Calculated properties

Ru$_2$CeCP (Cmcm), +2.25% biaxial strain in the (001) plane
functional: r2SCAN
distance from Ce to its farthest first-shell neighbor: 2.685 Å
strain perpendicular to the (001) plane: -1.809 %

RuCuC5N6O (I4mm)
functional: PBEsol
remark: doubtful
electron effective mass: 1.99 m_0

ordered Hf$_{0.25}$Zr$_{0.75}$O$_2$ (C222)
functional: WC
electron effective mass: 0.60 m_0

SrCdH4F8 (F222)
functional: PBEsol
remark: doubtful
directional harmonic mean hole mass ⟨1/m$_h$*⟩⁻¹: 8.241 m_0